Computed values

Within PBEsol, Au2CdSiTe4 in I-42m is found to have a Voigt–Reuss–Hill shear modulus of 16.35 GPa, a VRH-averaged elastic modulus E of 44.60 GPa, a C11 of 69.32 GPa, a C12 of 48.36 GPa, a C13 of 48.35 GPa and a C33 of 64.51 GPa.
SnZnSr in P6_3/mmc was studied in r2SCAN, where its calculated density equals 5.330 g/cc, its average nearest-neighbor distance ⟨d_NN⟩ equals 2.946 Å, its a-axis lattice constant equals 4.607 Å, its unit cell dimension c equals 9.209 Å and its average Sr-site bond length (12 nearest neighbors) equals 3.518 Å.